Simulation summary

Within rev-vdW-DF2 with spin-orbit coupling, a 5-layer stack of BN in Ab Ca Ac Cb Bc stacking (sites lettered from the bottom, anions in capitals) (remark: not checked against measurements) is found to have a VBM relative to the vacuum level above (at 0.93 of the way from Γ to K) of -5.918 eV, a layer 1 contribution to the VBM (layers counted from the bottom) of 5 %, a layer 2 contribution to the VBM (layers counted from the bottom) of 46 %, a layer 3 contribution to the VBM (layers counted from the bottom) of 44 %, a layer 4 contribution to the VBM (layers counted from the bottom) of 4 % and a layer 5 contribution to the VBM (layers counted from the bottom) of 1 %.
a bilayer of α-In2Se3 (fourfold side down) in AbBcA CaAbC stacking (sites lettered from the bottom, anions in capitals) was studied in r2SCAN+rVV10 (remark: not checked against measurements; rough, as the gap is nearly or fully closed; a layer's own planes slip at some shifts, so it may keep its form only by symmetry), where its VBM energy at 0.30 of the Γ→M path referenced to the vacuum level above equals -6.706 eV, its layer 1 contribution to the VBM (layers counted from the bottom) equals 0.00 %, its layer 2 contribution to the VBM (layers counted from the bottom) equals 100 %, its E_C(Γ) − E_vac,top equals -6.639 eV, its proportion of the conduction-band-edge state localised in layer 1 from the bottom equals 92 % and its proportion of the conduction-band-edge state localised in layer 2 from the bottom equals 8 %.
Within r2SCAN+rVV10, an antiparallel bilayer of SnSe2 in AbC AcB stacking (sites lettered from the bottom, anions in capitals) (remark: not checked against measurements) is found to have a VBM energy at 0.29 of the Γ→M path referenced to the vacuum level above of -6.284 eV, a layer 1 contribution to the VBM (layers counted from the bottom) of 59 %, a layer 2 contribution to the VBM (layers counted from the bottom) of 41 %, an E_CBM at M w.r.t. the vacuum above the top surface of -5.327 eV, a proportion of the conduction-band-edge state localised in layer 1 from the bottom of 37 % and a proportion of the conduction-band-edge state localised in layer 2 from the bottom of 63 %.
Within LDA, a stack of MoSe2, WSe2 and WSe2 (bottom to top) in AbA BcB AbA stacking (sites lettered from the bottom, anions in capitals, strained to a common lattice) (remark: not checked against measurements) is found to have a valence band maximum with respect to the top-surface vacuum level of -5.082 eV and a conduction band edge with respect to the vacuum level above the slab of -4.074 eV.
a parallel bilayer of boron phosphide on WS2 in AbA Ca stacking (sites lettered from the bottom, anions in capitals, strained to a common lattice) was studied in optB86b-vdW (remark: not checked against measurements), where its valence band maximum with respect to the top-surface vacuum level equals -5.264 eV and its conduction band edge with respect to the vacuum level above the slab equals -4.328 eV.
an antiparallel bilayer of WSi2N4 on MoSi2N4 in AbBcBbA CbBaBbC stacking (sites lettered from the bottom, anions in capitals, strained to a common lattice) was studied in rev-vdW-DF2 with spin-orbit coupling (remark: not checked against measurements), where its valence band edge E_v at the zone centre relative to the vacuum above the top surface equals -5.379 eV, its layer 1 contribution to the VBM (layers counted from the bottom) equals 5 %, its layer 2 contribution to the VBM (layers counted from the bottom) equals 95 %, its vacuum-aligned CBM at K (top-side vacuum reference) equals -3.846 eV, its proportion of the conduction-band-edge state localised in layer 1 from the bottom equals 100 % and its proportion of the conduction-band-edge state localised in layer 2 from the bottom equals 0.00 %.
a stack of MoS2, MoS2 and WS2 (bottom to top) in AbA BcB AbA stacking (sites lettered from the bottom, anions in capitals, strained to a common lattice) was studied in r2SCAN+rVV10 (remark: not checked against measurements), where its valence band edge E_v at the zone centre relative to the vacuum above the top surface equals -5.485 eV, its layer 1 contribution to the VBM (layers counted from the bottom) equals 14 %, its layer 2 contribution to the VBM (layers counted from the bottom) equals 55 %, its layer 3 contribution to the VBM (layers counted from the bottom) equals 31 %, its vacuum-aligned CBM at K (top-side vacuum reference) equals -4.356 eV and its proportion of the conduction-band-edge state localised in layer 1 from the bottom equals 100 %.
Within PBEsol with spin-orbit coupling, a monolayer of GeS isostructural with SnS (at +4% strain along the armchair axis with the other axis held, relaxed from a polar start) (remark: not checked against measurements) is found to have a valence band maximum relative to the vacuum above (at 0.74 of the way from Γ to X) of -4.876 eV and a conduction band edge E_c at 0.80 of the Γ–Y distance from the zone center, relative to the vacuum level on the upper side of -3.451 eV.
Within r2SCAN+rVV10, the AbA BcB stacking state of parallel-aligned bilayer H-MoTe2 (at +1% biaxial strain, sites lettered from the bottom, anions in capitals) (remark: not checked against measurements) is found to have a valence band edge E_v at the zone centre relative to the vacuum above the top surface of -5.039 eV, a layer 1 contribution to the VBM (layers counted from the bottom) of 47 %, a layer 2 contribution to the VBM (layers counted from the bottom) of 53 %, a vacuum-aligned CBM at K (top-side vacuum reference) of -4.078 eV, a proportion of the conduction-band-edge state localised in layer 1 from the bottom of 100 % and a proportion of the conduction-band-edge state localised in layer 2 from the bottom of 0.00 %.
Within r2SCAN+rVV10, 1L-WSSe on 1L-MoSe2 (AbA/CaC, Se-W-S bottom to top) (sites lettered from the bottom, anions in capitals, strained to a common lattice) (remark: not checked against measurements) is found to have a valence band edge E_v at the zone centre relative to the vacuum above the top surface of -5.844 eV, a layer 1 contribution to the VBM (layers counted from the bottom) of 17 %, a layer 2 contribution to the VBM (layers counted from the bottom) of 83 %, a conduction band edge E_c at 0.55 of the Γ–K distance from the zone center, relative to the vacuum level on the upper side of -4.502 eV, a proportion of the conduction-band-edge state localised in layer 1 from the bottom of 83 % and a proportion of the conduction-band-edge state localised in layer 2 from the bottom of 17 %.
a 0°-aligned SnS2-on-GaSe heterobilayer in the AbbA CaB registry (sites lettered from the bottom, anions in capitals, strained to a common lattice) was studied in rev-vdW-DF2 with spin-orbit coupling (remark: not checked against measurements), where its VBM relative to the vacuum level above (at 0.24 of the way from Γ to K) equals -6.024 eV, its layer 1 contribution to the VBM (layers counted from the bottom) equals 90 %, its layer 2 contribution to the VBM (layers counted from the bottom) equals 10 %, its E_CBM at M w.r.t. the vacuum above the top surface equals -5.564 eV, its proportion of the conduction-band-edge state localised in layer 1 from the bottom equals 2 % and its proportion of the conduction-band-edge state localised in layer 2 from the bottom equals 98 %.
Within optB86b-vdW, a heterostructure of monolayer GaS on polar monolayer α-In2Se3 (2×2 on √3×√3 cells, rotated by 30°, the polar layer strained to fit, the polar layer's dipole towards GaS, which lies on its fourfold side) (remark: not checked against measurements) is found to have a valence band maximum with respect to the top-surface vacuum level of -5.387 eV and a conduction band edge with respect to the vacuum level above the slab of -4.666 eV.
Within PBEsol with spin-orbit coupling, a single CuInP2S6-type layer of CuInP2S6 (at +2% biaxial strain, relaxed from a polar start, dipole pointing up) (remark: not checked against measurements) is found to have a VB edge position at K relative to E_vac on the upper side of -5.900 eV and an E_C(Γ) − E_vac,top of -4.366 eV.
a 5-layer stack of WS2 in AbA BcB CaC BcB CaC stacking (sites lettered from the bottom, anions in capitals) was studied in rev-vdW-DF2 with spin-orbit coupling (remark: not checked against measurements), where its valence band edge E_v at the zone centre relative to the vacuum above the top surface equals -5.385 eV, its layer 1 contribution to the VBM (layers counted from the bottom) equals 3 %, its layer 2 contribution to the VBM (layers counted from the bottom) equals 22 %, its layer 3 contribution to the VBM (layers counted from the bottom) equals 42 %, its layer 4 contribution to the VBM (layers counted from the bottom) equals 27 % and its layer 5 contribution to the VBM (layers counted from the bottom) equals 6 %.
Within LDA, an NbOI2-type monolayer of NbOBr2 (at +4% strain along the metal-oxygen chain axis with the other axis held, relaxed from a polar start) (remark: not checked against measurements) is found to have a valence band maximum with respect to the top-surface vacuum level of -5.813 eV and a conduction band edge with respect to the vacuum level above the slab of -4.815 eV.
a 4-layer stack of GaSe in AbbA BccB AbbA BccB stacking (sites lettered from the bottom, anions in capitals) was studied in rev-vdW-DF2 with spin-orbit coupling (remark: not checked against measurements), where its VBM relative to the vacuum level above (at 0.11 of the way from Γ to K) equals -5.414 eV, its layer 1 contribution to the VBM (layers counted from the bottom) equals 15 %, its layer 2 contribution to the VBM (layers counted from the bottom) equals 35 %, its layer 3 contribution to the VBM (layers counted from the bottom) equals 35 %, its layer 4 contribution to the VBM (layers counted from the bottom) equals 15 % and its E_C(Γ) − E_vac,top equals -4.410 eV.